DFT results

Ag₃GeTe₄ (I-42m)
functional: r2SCAN+rVV10
magnetic moment per atom: 0.00 μB per atom

Ba₂Cu₂HfSe₅ (10-1) (C2/m)
functional: DFT-r2SCAN
VBM depth below vacuum: 4.67 eV

Mn₅Ge (Amm2)
functional: DFT-r2SCAN
atomic volume: 14.5 Å³ per atom

SrGa₂B₂O₇ (112) (Cmcm)
functional: DFT-r2SCAN
surface formation energy: 1.02 J m-2

Sr₂Pt₂Cd (112) (Immm)
functional: DFT-r2SCAN
surface formation energy: 0.70 J m-2

Y₂AlTe (Cmcm)
functional: DFT-r2SCAN
magnetic moment per atom: 0.00 μB per atom

Au₈Sn₃ (10-11) (R-3c)
functional: DFT-r2SCAN
remark: perhaps lowered by a distortion
surface formation energy: 0.41 J m-2

Mg₄NiPb (011) (Immm), no spin
functional: DFT-r2SCAN
surface formation energy: 0.54 J m-2

ZnAl₂GeN₄ (I-42m)
functional: DFT-HSE06
magnetic moment per atom: 0.00 μB per atom

BaSm₂Te₄ (001) (Pnma)
functional: DFT-r2SCAN
surface formation energy: 0.47 J m-2

ZrPt6Sn (P4/mmm)
functional: r2SCAN+rVV10
compression modulus: 237 GPa

Bi11In20RuSe48 (P1)
functional: r2SCAN+rVV10
formation energy from the elements: -0.46 eV per atom

Ba3InN (Pm-3m)
functional: DFT-r2SCAN
calculated density: 5.12 g cm⁻³
energy relative to competing phases: 85 meV/atom
atomization energy per atom: 3.17 eV per atom
Fermi-level density of states: 0.68 per eV per atom

TaVW (P4/nmm)
functional: DFT-r2SCAN
compression modulus: 231 GPa

Th2CN (R-3m)
functional: DFT-r2SCAN
magnetic moment per atom: 0.00 μB per atom

AgAlP₂Se₆ (C2)
functional: DFT-HSE06
calculated direct band gap: 2.28 eV
calculated fundamental gap including spin–orbit effects: 1.98 eV
experimental value: AgAlP2Se6 (monoclinic): band gap = 2.42 eV

Be₁₆Si₁₆BiAs₃₁ (C2)
functional: HSEsol
atomic volume: 18.7 Å³ per atom

SrNb2O4 (Pbcm)
functional: DFT-HSE06
calculated energy band gap: 1.93 eV

CuMnVO4 (Cmcm)
functional: r2SCAN+U
calculated density: 4.76 g cm⁻³
energy relative to competing phases: 9 meV/atom

InTi₁₅O₃₂ (P-4m2)
functional: r2SCANh
calculated density: 4.04 g cm⁻³
energy relative to competing phases: 52 meV/atom

cesium zirconate (Cs₂ZrO₃) (Cmcm), neutral O vacancy defect (VO)
functional: DFT-r2SCAN
M_tot(with vacancy) − M_tot(pristine): 0.00 μB

BaMg₅Ge₂ (Immm)
functional: DFT-r2SCAN
shear modulus of elasticity: 36 GPa
tensile modulus: 85 GPa

tribarium silicate (Ba₃SiO₅) (I4/mcm)
functional: r2SCAN, without spin-orbit coupling, over all directions
effective mass of electrons: 1.82 m_0

nickel digermanide (NiGe₂) (Cmce)
functional: DFT-r2SCAN
mean energy for a set of vacant lattice sites: 0.49 eV

V₃GaO (Cmcm)
functional: DFT-r2SCAN
calculated density: 6.36 g cm⁻³
energy relative to competing phases: 102 meV/atom
atomization energy per atom: 4.92 eV per atom
Fermi-level density of states: 0.21 per eV per atom

Mg₃₁AuC₄₈ (Cm)
functional: DFT-r2SCAN
magnetic moment per atom: 0.00 μB per atom

Ca₂YBiO₆ (R3)
functional: DFT-r2SCAN
atomic volume: 14.3 Å³ per atom

In2BiAs (I-42d), (110) surface
functional: r2SCAN+rVV10
VBM depth below vacuum: 4.67 eV

K₂GeSe₃ (101) (P-1)
functional: DFT-r2SCAN
remark: on (101), C next to Ge, H to Se
r²SCAN barrier height ΔE‡ for dissociating adsorbed CH₄: 2.58 eV
r²SCAN barrier height Eb for dissociative chemisorption of gaseous CH₄: 2.471 eV
r2SCAN energy of CH₄ fragments coadsorbed on neighboring sites: 1.38 eV
r2SCAN transition-state energy for CH₄ dissociation: 2.47 eV

TmMoO₄ (C2/c)
functional: DFT-r2SCAN
atomic volume: 11.7 Å³ per atom

ScHfN₂ (R-3m)
functional: DFT-r2SCAN
formation energy from the elements: -2.11 eV per atom

potassium yttrium pyrophosphate (KYP₂O₇) (P2₁/m)
functional: DFT-r2SCAN
atomic volume: 15.4 Å³ per atom